Computed values

formula	space group	case	functional	remark	result
TiNb$_5$B$_3$	#146	-	HSE06	doubtful: it includes the strain energy of another functional's geometry	ΔH$_f$ -0.38 eV/atom
Zn$_2$CrAl$_3$O$_8$	#166	-	r2SCAN	-	m$_e$* 1.11 m₀
Ni$_3$AgSn$_2$Sb	#8	under 8 GPa	PBEsol	-	DOS near E$_F$ (about ±0.2 eV) 0.425 states/eV per atom
YZnSn	#194	+0.5% biaxial strain parallel to (0001)	MACE-MPA-0 (machine-learned potential)	-	energy relative to the unstrained structure 0.299 meV atom⁻¹; mean in-plane stress σ$_∥$ (positive = tensile) 0.414 GPa